{"formula": "YCs2BiSeS3", "sg": "Pm", "xc": "DFT (PBEsol)", "isotropic aggregate V_S [km/s]": 2.138, "Debye temperature from elastic constants [K]": 228.6}
{"formula": "TiMo2RuN2", "sg": "Imm2", "xc": "r2SCAN+SOC", "ΔH_f [eV/atom]": -0.53}
{"formula": "anatase-type TaNO", "case": "(001) in-plane biaxial strain of -4.5%, no out-of-plane cell relaxation", "xc": "MS0", "E_strain [meV/atom]": 113.9, "avg. in-plane stress (+ = tension) [GPa]": -32.74}
{"formula": "Zr3Si4C7", "sg": "R3m", "xc": "AM05", "remark": "doubtful: it includes the strain energy of another functional's geometry", "ΔH_f [eV/atom]": -0.02}
{"formula": "ordered ScIn0.5Ga0.5O3", "sg": "P-3m1", "case": "uniaxial strain ε = -1% along [0001]", "xc": "r2SCAN meta-GGA", "atomic volume [Å³ per atom]": 12.2}
{"formula": "NaBiTe2", "sg": "R-3m", "xc": "DFT (PBEsol)", "atomic volume [Å³ per atom]": 32.1}
{"formula": "VClBr3", "sg": "Pmn2_1", "case": "P = 1 GPa", "xc": "sX-LDA", "calculated band gap [eV]": 1.75}
{"formula": "Nb2C", "sg": "P-3m1", "case": "+2.4% biaxial strain in the (10-10) plane, other dimensions held", "xc": "SevenNet-0 (machine-learned potential)", "E_strain [meV/atom]": 22.84, "avg. in-plane stress (+ = tension) [GPa]": 9.922}